First-principles data

## aqueous-phase oxidation of the silicon–germanium bond in Si(OH)<sub>3</sub>-GeH<sub>3</sub> (a model cluster for SiGe) using H<sub>2</sub>O<sub>2</sub> as the oxidant along with NH<sub>3</sub>, 3 further explicit waters, etchant at 1 mol/L, its parts already together, multistep oxidation
ωB97M-V/SMD//B3LYP-D4 results
remark: this method missed its lab check; ωB97M-V's barriers for Ge and SiGe are far above those from measured etch rates
Gibbs energy of activation at 25 °C taken as the largest increase from the reactants or any preceding minimum: 55.5 kJ mol⁻¹
lg(k/s⁻¹) per bond from Eyring theory at 25 °C and c(preassociated etchant) = 1 mol/L: 3.1

## the aqueous cleavage of the Si-N bond of Si(NHSiH3)2(NH2)-NH2 (a cluster model of silicon nitride) by two HF, 3 further explicit waters, etchant at 1 mol/L, its parts already together, associative path
PBE0-D3(BJ)/SMD//B3LYP-D4 results
remark: this method missed its lab check; ωB97M-V's Si-N barriers are far below those from measured etch rates
Gibbs energy of activation at 25 °C taken as the largest increase from the reactants or any preceding minimum: 38.3 kJ mol⁻¹
lg(k/s⁻¹) per bond from Eyring theory at 25 °C and c(preassociated etchant) = 1 mol/L: 6.1

## wet-etch cleavage of the Ge–O bond of Ge(GeH<sub>3</sub>)<sub>2</sub>(OH)–OGeH<sub>3</sub> (Ge native-oxide cluster model) by HF(aq), 3 further explicit waters, etchant at 1 mol/L, an alternative to the lowest path found, associative path
LC-ωPBE-D3(BJ)/SMD//B3LYP-D4 results
remark: this method missed its lab check
Gibbs energy of activation at 25 °C taken as the largest increase from the reactants or any preceding minimum: 57.2 kJ mol⁻¹

## HF<sub>2</sub>⁻-induced splitting of SiH<sub>2</sub>(OH)-Ge(SiH<sub>3</sub>)<sub>3</sub> (SiGe model cluster) at its Si–Ge bond under aqueous conditions, 3 further explicit waters, etchant at 1 mol/L, associative path
LC-ωPBE-D3(BJ)/SMD//B3LYP-D4 results
remark: this method missed its lab check; rough, as its top isn't a saddle; ωB97M-V's barriers for Ge and SiGe are far above those from measured etch rates
Gibbs energy of activation at 25 °C taken as the largest increase from the reactants or any preceding minimum: 52.9 kJ mol⁻¹
base-10 logarithm of the per-bond Eyring rate in s⁻¹ at 25 °C and an etchant concentration of 1 mol L⁻¹: 3.5